Simulation summary

β-ZrF4 (100) facet, ligand transfer F* + SOCl2 → Cl* + SOFCl, which hands Cl to a top Zr atom (originally bonded to 6 F), in-plane supercell area: 1.54 nm2 / r²SCAN+rVV10 / Bader charge on the reacting Zr atom in the transition state 2.85 e / Bader charge on the reacting F atom in the transition state -0.68 e / Bader charge on the reacting S atom in the transition state 1.94 e / Bader charge on the reacting Cl atom in the transition state -0.55 e